Computed values

| Crystal | Space group | expt. | Theory | Remark | Result |
|---|---|---|---|---|---|
| Au5InSb | P4/mmm | - | GGA-PBEsol | without LO-TO splitting | highest Γ-point phonon frequency 141 1/cm |
| CaBi2 | Cmcm | band gap = 0 eV (a metal, no gap) | HSE | - | calculated band-gap energy 0.00 eV |
| delafossite CuInO2 | R-3m | - | HISS | - | lowest q = 0 optical phonon frequency ν_opt (minus sign if imaginary) 128.7 1/cm |
| Sn8S3Se4Te | R3m | - | HSE | - | calculated band-gap energy 0.35 eV |